Relaxed structures from a DFT study of the reaction IrCl(CO)3* → IrCl(CO)2* + CO* on Al/Ir-terminated IrAl(110) precovered with 2.0 CH3CH(CH2)CH3 per nm²

They can include metastable forms and reference structures, such as a clean host or a free molecule. Learned potentials proposed many of the starting structures, and made any amorphous part.

A slab (Al32C8H18Ir32), relaxed in rev-vdW-DF2 with the first 32 atoms held:
90
Lattice="10.4141 0 0 -3.4714 9.8185 0 0 0 25" pbc="T T F"
Ir 0.868 1.227 6
Al 3.471 1.227 6
Ir 6.075 1.227 6
Al 8.678 1.227 6
Al 0 3.682 6
Ir 2.603 3.682 6
Al 5.207 3.682 6
Ir 7.81 3.682 6
Ir -0.868 6.136 6
Al 1.736 6.136 6
Ir 4.339 6.136 6
Al 6.943 6.136 6
Al -1.736 8.591 6
Ir 0.868 8.591 6
Al 3.471 8.591 6
Ir 6.075 8.591 6
Al 0 0 8.126
Ir 2.603 0 8.126
Al 5.207 0 8.126
Ir 7.81 0 8.126
Ir -0.868 2.455 8.126
Al 1.736 2.455 8.126
Ir 4.339 2.455 8.126
Al 6.943 2.455 8.126
Al -1.736 4.909 8.126
Ir 0.868 4.909 8.126
Al 3.471 4.909 8.126
Ir 6.075 4.909 8.126
Ir -2.603 7.364 8.126
Al 0 7.364 8.126
Ir 2.603 7.364 8.126
Al 5.207 7.364 8.126
Ir 0.907 1.199 10.202
Ir 6.076 1.232 10.196
Ir 2.599 3.684 10.204
Ir 7.809 3.682 10.188
Ir -0.868 6.13 10.204
Ir 4.303 6.163 10.202
Ir 0.87 8.59 10.212
Ir 6.076 8.589 10.2
Al 3.479 1.227 10.31
Al 8.69 1.233 10.258
Al -0.004 3.666 10.271
Al 5.21 3.695 10.267
Al 1.727 6.138 10.299
Al 6.932 6.13 10.264
Al -1.732 8.583 10.313
Al 3.47 8.601 10.31
Ir 7.846 0.044 12.278
Ir 9.545 2.439 12.267
Ir 4.363 2.497 12.283
Ir 0.846 4.886 12.29
Ir 6.069 4.923 12.273
Ir 7.785 7.319 12.286
Ir 2.617 0.005 12.437
Al 5.233 0.028 12.429
Al -0.017 7.363 12.433
Ir 2.579 7.372 12.424
Al 1.727 2.434 12.47
Al 3.49 4.932 12.468
Al 8.649 4.864 12.53
Al 5.195 7.368 12.48
Al -3.449 9.817 12.487
Al 6.958 2.489 12.553
H 1.129 5.046 14.522
C 2.716 7.386 14.609
C -0.604 9.783 14.614
H 3.567 8.042 14.849
H 0.376 9.32 14.821
H 0.111 0.53 14.899
H 3.612 5.427 14.928
H 2.976 1.009 14.954
H 1.825 7.92 14.986
H -2.018 8.168 14.957
C 2.851 6.081 15.41
C 1.549 5.302 15.529
C -1.656 9.071 15.488
C 0.616 0.143 15.801
H 1.685 4.348 16.063
H 0.777 5.89 16.05
H 0.934 1.027 16.38
H 6.798 9.422 16.388
H -0.174 7.918 16.613
C 3.391 6.404 16.814
H 4.374 6.894 16.754
C -1.003 8.616 16.8
H 2.704 7.083 17.344
H 3.499 5.489 17.417
H -0.596 9.48 17.352
H -1.732 8.111 17.453
